{"formula": "Si(100)-(2×1), with one H on each dimer atom", "case": "reaction Si-H* + HfCp(NMe2)3 → Si-NMe2* + HfH(C5H5)(NMe2)2 (HfCp(NMe2)3 = (cyclopentadienyl)tris(dimethylamido)hafnium), 1.18 nm² cell, gas at 10 Pa", "xc": "transition-state theory on r2SCAN+rVV10", "remark": "this method missed its lab check on sticking probabilities; a lower path may exist; with estimated vibrations", "log10 of the net rate per site in s⁻¹, ignoring competing reactions (150 °C)": -9.1, "log10 of the net rate per site in s⁻¹, ignoring competing reactions (250 °C)": -7.8, "log10 of the net rate per site in s⁻¹, ignoring competing reactions (350 °C)": -6.9, "log10 of the net rate per site in s⁻¹, ignoring competing reactions (450 °C)": -6.2}
{"formula": "Cu2O(100) with a bridging OH density of 5.6 nm⁻², as a model of the native oxide on Cu", "case": "reaction HfCp2Me2 → Hf(C5H5)2Me* + Me* (with one of the surface's OH pulled off it and onto the Hf in the product's settled form, so that the unit has no bond to the surface; HfCp2Me2 = bis(cyclopentadienyl)dimethylhafnium), at a gas pressure of 10 Pa, in a 1.43 nm² simulation cell", "xc": "transition-state theory on HSE06-D3(BJ)//r2SCAN+rVV10", "remark": "r2SCAN+rVV10 missed its lab check on sticking probabilities; a product has no bond to the surface, and might desorb; the product can fall back, so it assumes a further step that takes 1 s; with estimated vibrations", "log10 of the net rate per site in s⁻¹, ignoring competing reactions (150 °C)": -1.7, "log10 of the net rate per site in s⁻¹, ignoring competing reactions (250 °C)": -1.8, "log10 of the net rate per site in s⁻¹, ignoring competing reactions (350 °C)": -1.9, "log10 of the net rate per site in s⁻¹, ignoring competing reactions (450 °C)": -2.5}
{"formula": "OH-terminated disordered RuO2 layer on Ru(0001) at 3.8 OH/nm², modelling native ruthenium oxide", "case": "reaction O-[C3H9Si]* + MoCl5 → O-MoCl4* + [C3H9Si]Cl at a full inhibitor layer of (dimethylamino)trimethylsilane (bound by SiMe3(NMe2) + H* → SiC3H9* + C2H7N; 2.5 per nm²), less one molecule per cell,, at a gas pressure of 10 Pa, in a 1.57 nm² simulation cell", "xc": "transition-state theory on rev-vdW-DF2//r2SCAN+rVV10", "remark": "not checked against measurements; a surface atom is drawn up, over an unknown barrier; an unconfirmed saddle; its electronic state is in doubt; one patch of a glass that a learned potential made; other bonds change too; with estimated vibrations", "log10 of the net rate per site in s⁻¹, ignoring competing reactions (250 °C)": -10.3, "log10 of the net rate per site in s⁻¹, ignoring competing reactions (400 °C)": -8.4, "log10 of the net rate per site in s⁻¹, ignoring competing reactions (550 °C)": -7.2}
{"formula": "α-cristobalite SiO2(101) (Si-H coverage 4.9 nm⁻²)", "case": "reaction Si-H* + MoOCl4 → Si-Cl* + MoHOCl3, at a gas pressure of 10 Pa, in a 1.63 nm² simulation cell", "xc": "transition-state theory on ωB97M-V//r2SCAN+rVV10", "remark": "r2SCAN+rVV10 missed its lab check on sticking probabilities", "log10 of the net rate per site in s⁻¹, ignoring competing reactions (150 °C)": -8.7, "log10 of the net rate per site in s⁻¹, ignoring competing reactions (250 °C)": -7.2, "log10 of the net rate per site in s⁻¹, ignoring competing reactions (350 °C)": -6.1, "log10 of the net rate per site in s⁻¹, ignoring competing reactions (450 °C)": -5.3}